At the HSE06 on r2SCAN geometries level, an In atom (bonded to 6 O; 3.66 Å from the defect) at interstitial H (charge -1; as H on metal; nearest metals In at 1.8 Å, In at 1.9 Å, Zn at 2.6 Å, Ga at 2.8 Å and In at 3.4 Å) in InGaZnO4 (amorphous, low density, 5.24 g/cm³) (remark: such values missed their lab check, which had only other elements; a learned potential made the glass; usually not the lowest form at this charge; includes a lasting rearrangement of the glass; the sign means little, as η is near 1) shows a C_Q (e²qQ/h) of ¹¹⁵In of -259 MHz.